Simulation summary

Q: What does DFT (r2SCAN) give for SrHfO3 in #63 (uniaxial [100] strain of +2%, laterally clamped)?
A: The average electron effective mass is 0.55 m_e.